Computed values

Task: estimate the harmonic transition-state theory on r2SCAN+rVV10//rev-vdW-DF2 result for the reaction Ir(MeCp)(cod)* → Ir(cyclo[CCH2CH2CHCHCH2CH2CH])(MeCp)* + H* on Ir(111) precovered with 3.7 N per nm² (1.61 nm² cell, cod: 1,5-cyclooctadiene) (remark: the same calculation in rev-vdW-DF2 missed its lab check on clean surfaces' barriers; an adsorbate's ring lies on the surface, and has nearly left its metal).
Answer: log10 of the backward rate constant in s⁻¹ (300 °C, per site at unit coverages) -8.7

Q: What does harmonic transition-state theory on RPBE//rev-vdW-DF2 give for the reaction Si2H6* → 2 SiH3* on Si-terminated IrSi(011) (axes b < a < c) precovered with 7.6 Si per nm² (1.57 nm² cell)?
A: The log10 of the backward rate constant in s⁻¹ (300 °C, per site at unit coverages) is -3.1 and the log10 of the reaction probability per collision from the gas (300 °C) is -12.4.

Q: What does harmonic transition-state theory on RPBE//rev-vdW-DF2 give for the reaction Rh(cod)(Cp)* → Rh(Cp)* + cod* on Rh(211) (cod: 1,5-cyclooctadiene) (remark: an adsorbate's ring lies on the surface, and has nearly left its metal; DFT didn't follow the whole path)?
A: The log10 of the backward rate constant in s⁻¹ (300 °C, per site at unit coverages) is -8.2.

Task: estimate the harmonic transition-state theory on RPBE//rev-vdW-DF2 result for SiI3N(CH3)2_ad → SiI2N(CH3)2_ad + I_ad on the (010) facet of ScSi terminated by both Sc and Si (axis lengths c < a < b) (remark: it probably has a faster way to split; no saddle, as the path falls straight to the products; a reactant or product has no intact minimum).
Answer: log10 of the backward rate constant in s⁻¹ (300 °C, per site at unit coverages) -15.6